According to PBE+rVV10L, monoclinic Br6 Ir1 Ti1 in C2 has a largest spin moment on one atom of 0.830 μB.
At the optB88-vdW level, Mo2SSe3 in Pmn21 (-2.4% biaxial strain in the (001) plane) shows a hole mass (harmonic mean over directions) of 1.060 m_e.
At the DFT (PBEsol) level, monoclinic O6 Ru1 Sr2 Zr1 in C2/m (uniaxially strained by +1.5% along [100]) shows a net magnetic moment of 0.20 μB/atom.
At the PBE+U level, tetragonal ordered Sr0.5Ca1.5MnO4 in P4mm shows a formation energy of -2.73 eV/atom.
At the PET-OMAD-S (machine-learned potential) level, rhombohedral Cl1 In2 Sb1 in R-3m shows a volume of 28.0 Å³/atom.
According to DFT (PBE), a 2D sheet of In1 Se1 has a mean electron effective mass of 0.18 m_e.
At the DFT (PBEsol) level, orthorhombic ordered CsTa0.5Nb0.5O3 in Pmm2 shows a shear modulus (Hill average) of 31.98 GPa, a Young's modulus (Hill average) of 83.31 GPa, a Poisson's ratio (Hill average) of 0.303, a longitudinal speed of sound in a polycrystal of 4.353 km/s and a transverse speed of sound in a polycrystal of 2.316 km/s.
According to rev-vdW-DF2, orthorhombic ordered In1.5Al0.5BN3 in Amm2 has a density of 4.877 g/cm³, a mean distance to the nearest neighbour of 1.714 Å, a lattice constant a of 6.295 Å, a lattice constant b of 2.993 Å, a lattice constant c of 17.25 Å and a mean distance from the In site to its 3 nearest neighbours of 2.031 Å.
At the r2SCAN+rVV10 level, AlOCl in Pmmn (+1% uniaxial strain along [100]) shows an energy relative to the unstrained cell of 0.820 meV/atom and a uniaxial stress, positive in tension of 1.941 GPa.
According to DFT (PBE), orthorhombic As2 Co2 Pt1 in Ibam has a volume of 14.6 Å³/atom.
According to DFT (PBE), orthorhombic C1 N3 Nb4 in Cmmm (strained +1.12% in shear between [001] and [010]) has a density of states within about 0.2 eV of the Fermi level of 0.411 states/eV per atom, an energy relative to the unstrained cell of 0.539 meV/atom and a shear stress of 1.360 GPa.
According to DFT (PBEsol), cubic Fe7 W1 in Im-3m has a density of states within about 0.2 eV of the Fermi level of 0.589 states/eV per atom, a spin polarisation near the Fermi level of 3.79 % and a largest spin moment on one atom of 2.397 μB.
According to optB88-vdW, RhAl3 in Pm-3m has a density of states within about 0.2 eV of the Fermi level of 0.346 states/eV per atom, a shear modulus (Hill average) of 38.59 GPa, a Young's modulus (Hill average) of 105.3 GPa, an elastic constant C11 of 196.1 GPa, an elastic constant C12 of 96.35 GPa and an elastic constant C44 of 32.47 GPa.
According to DFT (PBE), orthorhombic C1 Ca1 Co2 O1 in Fmmm (P = 2 GPa) has a calculated band gap of 0.00 eV.
According to MACE-MPA-0+D3(BJ) (machine-learned potential), monoclinic ordered W0.5Mo0.5S1.75Se0.25 in Cm (+1% strain along [001], no Poisson relaxation) has an energy relative to the unstrained cell of 1.391 meV/atom and a uniaxial stress, positive in tension of 2.428 GPa.
According to DFT (r2SCAN), cubic Pd1 Pt3 Sn4 Ti4 in P-43m (strained +4.5% in shear between [110] and [001]) has a hole mass (harmonic mean over directions) of 0.748 m_e, an energy relative to the unstrained cell of 8.744 meV/atom and a shear stress of 3.142 GPa.
At the DFT (PBE) level, trigonal Bi1 Br9 Cs3 Sb1 in P3m1 shows a volume of 41.5 Å³/atom.
At the DFT (PBEsol) level, trigonal Al1 B1 P2 in P3m1 shows a volume of 15.8 Å³/atom.
At the mBJ level, orthorhombic ordered HfSn0.5Si0.5O4 in Cmm2 ((010)-plane biaxial strain: +1.5%, cell clamped out of plane) shows a mean electron effective mass of 0.55 m_e.
At the PBE+U level, rhombohedral Ba3 Fe1 O6 Y1 in R-3c shows a volume of 16.6 Å³/atom.
According to DFT (PBEsol), Si2GeSn in Cm has a shortest distance from Ge to its first shell of neighbours of 2.393 Å and a longest distance from Ge to its first shell of neighbours of 2.649 Å.
At the DFT (PBEsol) level, KEuAg2As2 in P-3m1 (remark: doubtful) shows a density of states within about 0.2 eV of the Fermi level of 0.789 states/eV per atom and a spin polarisation near the Fermi level of 77.30 %.
At the DFT (PBE) level, Ni2CdZnO4 in Cm (remark: not the ground state) shows a volume of 12.6 Å³/atom.
At the DFT (PBE) level, tetragonal Bi1 Ga4 Sb3 in P-4m2 shows a formation energy of -0.10 eV/atom.